First-principles data

V7NbY8O32 (#82)
functional: B3LYP
mass per unit volume: 4.75 g/cm^3
formation energy ΔE_cp relative to the most competing phases: 53 meV per atom

Sn16Zn15RhSb32 (#81)
functional: HSEsol
mass per unit volume: 5.81 g/cm^3
formation energy ΔE_cp relative to the most competing phases: 42 meV per atom

W8Cr (I4/mmm)
functional: r2SCAN
mass per unit volume: 18.16 g/cm^3
formation energy ΔE_cp relative to the most competing phases: 69 meV per atom
cohesive energy (E_coh): 7.40 eV atom⁻¹
DOS at E_F: 0.39 per eV per atom

UB12 (Fm-3m)
functional: r2SCAN
mass per unit volume: 5.91 g/cm^3
formation energy ΔE_cp relative to the most competing phases: -62 meV per atom
cohesive energy (E_coh): 6.41 eV atom⁻¹
DOS at E_F: 0.24 per eV per atom
measured: density 5.854 g/cm³ (cubic, X-ray)

W2AlB2 (Cmmm)
functional: r2SCAN
mass per unit volume: 12.48 g/cm^3
cohesive energy (E_coh): 6.68 eV atom⁻¹
DOS at E_F: 0.31 per eV per atom

ordered Hg0.25Zn0.75S (#31)
functional: r²SCAN+rVV10
mass per unit volume: 5.26 g/cm^3
formation energy ΔE_cp relative to the most competing phases: 18 meV per atom
cohesive energy (E_coh): 3.04 eV atom⁻¹

Au3Ag3Li (#176)
functional: r2SCAN
mass per unit volume: 12.88 g/cm^3
formation energy ΔE_cp relative to the most competing phases: 15 meV per atom
cohesive energy (E_coh): 3.12 eV atom⁻¹
DOS at E_F: 0.27 per eV per atom

Ca2CdAs2 (Cm)
functional: r²SCAN+rVV10
mass per unit volume: 4.62 g/cm^3
formation energy ΔE_cp relative to the most competing phases: -49 meV per atom
cohesive energy (E_coh): 3.50 eV atom⁻¹

Ir3Co4 (#71)
functional: r2SCAN
mass per unit volume: 15.38 g/cm^3
formation energy ΔE_cp relative to the most competing phases: 78 meV per atom
cohesive energy (E_coh): 5.68 eV atom⁻¹
DOS at E_F: 1.12 per eV per atom

Pd6Mg6La6H (#174), ISPIN = 1
functional: r2SCAN
mass per unit volume: 6.15 g/cm^3
cohesive energy (E_coh): 3.84 eV atom⁻¹
DOS at E_F: 0.718 per eV per atom

Mg2CaN2 (#164)
functional: r2SCAN
mass per unit volume: 2.97 g/cm^3
formation energy ΔE_cp relative to the most competing phases: -47 meV per atom
cohesive energy (E_coh): 4.01 eV atom⁻¹

SnHf3 (#139)
functional: BEEF-vdW
mass per unit volume: 12.31 g/cm^3
formation energy ΔE_cp relative to the most competing phases: 0 meV per atom
DOS at E_F: 0.60 per eV per atom

MgAl2O4 (Imma)
functional: r2SCAN
mass per unit volume: 3.60 g/cm^3
formation energy ΔE_cp relative to the most competing phases: 54 meV per atom
cohesive energy (E_coh): 6.09 eV atom⁻¹
measured: MgAl2O4 (Fd-3m): density 3.58 g/cm³ (293 K), cohesive energy 6.101 eV per atom

MnK2Cl2F4 (#139)
functional: r²SCAN+U+rVV10
mass per unit volume: 2.52 g/cm^3
formation energy ΔE_cp relative to the most competing phases: 26 meV per atom

NbZr7O16 (#1)
functional: r2SCAN
mass per unit volume: 6.05 g/cm^3
formation energy ΔE_cp relative to the most competing phases: 38 meV per atom
cohesive energy (E_coh): 7.41 eV atom⁻¹

V2CaO6 (#12)
functional: r2SCAN
mass per unit volume: 3.58 g/cm^3
formation energy ΔE_cp relative to the most competing phases: 6 meV per atom
cohesive energy (E_coh): 5.96 eV atom⁻¹